Computed values

r2SCAN+rVV10 run on ZnRh₂SnO₆ (P2₁) finished: ρ_calc = 7.16 g cm⁻³, energy above the convex hull of competing phases = 43 meV atom⁻¹, atomization energy per atom = 4.76 eV per atom
r2SCAN+rVV10 run on AuPCl (C2/m), no spin finished: ρ_calc = 5.98 g cm⁻³, atomization energy per atom = 3.24 eV per atom